First-principles data

| Formula | Space group | Case | Functional | Remark | Result |
|---|---|---|---|---|---|
| monoclinic HfO2(010) between W(110) electrodes with 5.6 more O per nm² | - | W atom (bonded to 1 O at 1.99 Å and 10 W at 2.64 to 3.28 Å; 2.3 Å from the defect's centre; in the electrode's outer plane) at an O vacancy (1.8 Å into the monoclinic HfO2(010) from the electrode's outer plane) in a stack | LAK ΔSCF on r2SCAN geometries | atoms' shifts narrowly missed their lab check; one small model of the interface | W 4f core-level shift (CLS) referenced to the same atom in the defect-free cell -0.29 eV |
| 2H-MoS2 | P63/mmc | N on S's site next to W on Mo's site, 2H polytype, at the measured lattice, charge -1, atom: W with 1 N at 2.01 Å and 5 S at 2.41 to 2.42 Å, part of the defect | r2SCAN ΔSCF | such values missed their lab check, which had only other elements | W 4f core-level binding energy shift relative to substitutional W on the Mo site in charge state 0 -0.40 eV; W 4f BE shift due to initial-state effects, relative to the W-on-Mo defect at q = 0 -0.44 eV; final-state contribution to the W 4f core-level shift relative to W on the Mo site in charge state 0 0.04 eV |